DFT results

At the HSE06 level, a (01-13)-oriented MgBr2 surface (No. 164) (terminated by Br over Mg, from the bulk band edges) shows an ionisation energy of 7.75 eV.
According to r2SCAN+rVV10, a configurationally random alloy of AgAl(Te0.75S0.25)2 (No. 122) has a mixing enthalpy of 27.2 meV per atom, an interaction parameter of mixing Ω_mix of 0.290 eV per shared site, a mass per unit volume of 5.15 g/cm³ and an excess volume over the linear Vegard interpolation between end members of -0.4 %.
At the r²SCAN level, a (0001)-oriented Sn2AuPd3La2 surface (No. 156) (terminated by half a layer of Au over Sn) shows an electron work function of 4.47 eV.
According to r²SCAN, a (021)-oriented BiYO4 surface (No. 15) (terminated by half a layer of O over O, half a layer of O and O, from the bulk band edges) has a conduction band minimum below the vacuum level of 5.35 eV.
According to r2SCAN+rVV10, GaCuSrBa (No. 160) has an E_exf of 32.5 meV/Å², an exfoliation energy per atom of 136 meV per atom, a N(E_F) of the monolayer of 0.27 per eV per atom, an energy overlap between the valence and conduction bands of a single layer of 0.20 eV and a ΔV_vac across the monolayer of 0.03 eV.
At the r2SCAN+rVV10 level, a neutral Ga vacancy in GaAlSb2 (R3m) (Ga-rich) shows an E_f of 2.65 eV.
According to r2SCAN with HSE06 band edges, a N interstitial in GaMg2PN4 (No. 31) has an acceptor ionization energy (−/0) of 2.16 eV and a (−/0) defect level below the bottom of the conduction band of 1.89 eV.
At the HSE06 level, an O–Ti defect pair (O_N–Ti_Al) in AlN shows a (+/2+) defect level above the top of the valence band of 2.50 eV, a (+/2+) defect level below the bottom of the conduction band of 3.10 eV, a (0/+) defect level above the top of the valence band of 4.05 eV, a donor ionization energy (0/+) of 1.55 eV, an acceptor ionization energy (−/0) of 5.29 eV and a (−/0) defect level below the bottom of the conduction band of 0.31 eV.
At the r²SCAN level, a (001)-oriented Pd2LaO4 surface (No. 88) (terminated by half a layer of O over 2 Pd) shows an electron work function of 5.66 eV.
According to HSE06, Co migration by the interstitial mechanism in Y2O3 (bixbyite, charge +1, unpaired electrons: 2) (remark: this method missed its lab check) has a migration energy E_m for 3D transport of 1.13 eV.
According to r²SCAN, a neutral vacant Al site in Al3Ru2 (No. 139) (lattice site 4e, (x, y, z) = (0, 0, 0.19), at the Al-rich chemical potential) has a formation energy before relaxation of 3.70 eV and a change in total magnetic moment of 0.0 μ_B.
At the r2SCAN+rVV10 with HSE06 band edges level, a Si-on-B substitution in SnBiBS4 (No. 4) shows a (0/+) defect level above the top of the valence band of 1.25 eV, a donor ionization energy (0/+) of 0.80 eV, an acceptor ionization energy (−/0) of 1.59 eV and a (−/0) defect level below the bottom of the conduction band of 0.47 eV.
At the r²SCAN level, the (102) surface of EuCuOSe (P4/nmm) (ending in CuO over Se) shows an electron work function of 4.56 eV.
According to HSE06, Co on Al's site in Al3BC3 (P63cm) (site 6c at 0.35 0 0.89) has a (0/+) defect level above the top of the valence band of 0.01 eV, a donor ionization energy (0/+) of 2.57 eV, an acceptor ionization energy (−/0) of 0.46 eV, a (−/0) defect level below the bottom of the conduction band of 2.11 eV, a (2−/−) defect level above the top of the valence band of 2.30 eV and a (2−/−) defect level below the bottom of the conduction band of 0.28 eV.
According to r2SCAN with HSE06 band edges, N on S's site in Tb3CuSnS7 (P63) (site 2b at 1/3 2/3 0.81) (remark: further charges may be stable) has a photoluminescence linewidth at 300 K for recombination of a conduction-band electron with the defect in charge state 0 of 0.37 eV.
At the r²SCAN level, a (111)-oriented gamma′-Co3Ti surface (terminated by Co3Ti over Co3Ti) shows an electron work function of 4.93 eV.